{"compound": "K2TlCl3", "space_group": "Immm", "system": "neutral K-on-Tl antisite defect (K_Tl), 30 atoms/cell", "method": "TPSSh", "calculated widest DOS gap near the Fermi level E_F [eV]": 5.069, "calculated E_LUMO − E_HOMO [eV]": 5.069}
{"compound": "Si", "space_group": "Ia-3", "system": "Co on a lattice site (Co_Si), 1-in-64 replacement", "experiment": "undoped Si (BC8, Ia-3): band gap = 0.03 eV (direct)", "method": "HSE06", "remark": "doubtful", "calculated widest DOS gap near the Fermi level E_F [eV]": 0.240, "calculated E_LUMO − E_HOMO [eV]": 0.000}
{"compound": "ordered Ga0.5Al1.5BAs3", "space_group": "P3m1", "system": "Si-on-As substitution (Si_As) (site 3 of 6), 1-in-24 replacement", "method": "HSE06", "calculated widest DOS gap near the Fermi level E_F [eV]": 0.758, "calculated E_LUMO − E_HOMO [eV]": 0.000}
{"compound": "Mg3Pb3P2TeO14", "space_group": "P321", "system": "F-on-O substitution (F_O) (site 3 of 3), 1-in-28 replacement", "experiment": "undoped Mg3Pb3P2TeO14 (trigonal, P321): band gap = 4.96 eV", "method": "HSE06", "calculated widest DOS gap near the Fermi level E_F [eV]": 2.390, "calculated E_LUMO − E_HOMO [eV]": 1.710, "M_tot per cell [Bohr magnetons]": 1, "largest single-site spin moment (m_max) [Bohr magnetons]": 0.178}
{"compound": "RhTe6Cl3", "space_group": "R-3c", "method": "optB86b-vdW", "calculated widest DOS gap near the Fermi level E_F [eV]": 1.064, "calculated E_LUMO − E_HOMO [eV]": 1.064}
{"compound": "thortveitite-type In2Ge2O7", "space_group": "C2/m", "experiment": "band gap = 4.43 eV", "method": "mTASK", "calculated widest DOS gap near the Fermi level E_F [eV]": 3.965, "calculated E_LUMO − E_HOMO [eV]": 3.965}
{"compound": "Ga3Al3PAs5", "space_group": "Pm", "system": "neutral Al vacancy (V_Al) (site 3 of 3), 24 atoms/cell", "method": "MGGAC", "calculated widest DOS gap near the Fermi level E_F [eV]": 1.831, "calculated E_LUMO − E_HOMO [eV]": 0.000}
{"compound": "Ga7PAs6", "space_group": "R3m", "system": "neutral Ga-on-As antisite (site 6 of 6), 42-atom cell", "method": "r²SCAN", "remark": "doubtful", "calculated widest DOS gap near the Fermi level E_F [eV]": 0.341}